DFT results

DFT (r2SCAN) run on iron palladium (Pmma) finished: mean atoms-in-molecules (AIM) basin volume for Fe = 11.0 Å3, mean atoms-in-molecules (AIM) basin volume for Pd = 16.5 Å3
r²SCAN+rVV10 run on Cs2Cu2AuI6 (C2/m) finished: mh* along b = 1.3 m_0, effective mass of holes along c* = 2.6 m_0, hole effective mass along the a axis = 18 m_0
r²SCAN+U shifted to the HSE06 gap run on mullite-type Bi2Fe2Ga2O9 finished: lowest photon energy with direct absorption coefficient α_dir ≥ 1 μm⁻¹ = 3.78 eV, calculated absorption onset energy minus bandgap = 0.62 eV, lowest photon energy with direct absorption coefficient α_dir ≥ 10 μm⁻¹ = 4.15 eV, coefficient of direct absorption for 589 nm light = 0.00 per μm, ideal solar cell efficiency η (thickness L = 0.5 μm, direct absorption) = 0.5 %
DFT (r2SCAN) run on Na4SnO4 (P-1) finished: C24 = 3.2 GPa, C25 = 0.0 GPa, C26 = 0.0 GPa, C34 = 2.9 GPa, C35 = -6.0 GPa, C36 = 2.0 GPa